Formula & Space group & Method & Softest optical mode frequency at q = 0 (negative if unstable) [cm-1] \\
\hline
tetragonal Zn$_{2}$HgSSe$_{2}$ & I$\bar{4}$m2 & AM05 & 25.37 \\
tetragonal Nb$_{5}$Ta$_{4}$ & I4/mmm & DFT (PBEsol) & 94.06 \\
tetragonal CuAu$_{4}$ & I4/mmm & EAM (force field) & 51.63 \\
trigonal Al$_{2}$AgCo & P$\bar{3}$m1 & DFT (PBEsol) & 81.37 \\
monoclinic Zn$_{2}$Zr$_{4}$S & C2/m & DFT (PBEsol) & 89.19 \\
tetragonal ZrYN$_{2}$ & P4/mmm & DFT (PBEsol) & 203.1 \\
orthorhombic Al$_{5}$Co$_{6}$Ge & Cmmm & PET-OMat-S (machine-learned potential) & 142.3 \\
Au3GaSn & P21/m & MACE-MPA-0 (machine-learned potential) & 26.07 \\
monoclinic AlGa$_{2}$InSe$_{6}$ & C2/c & PET-OMat-S+D3(BJ) (machine-learned potential) & -34.99 \\
monoclinic SnMgAt$_{4}$ & C2/m & PET-MAD-S 1.6+D3(BJ) (machine-learned potential) & 31.29 \\
monoclinic Cu$_{4}$Y$_{3}$Si$_{2}$ & C2/m & DFT (PBEsol) & 47.32 \\
Pb2CdTe3 & Immm & PET-OMat-S (machine-learned potential) & -45.69 \\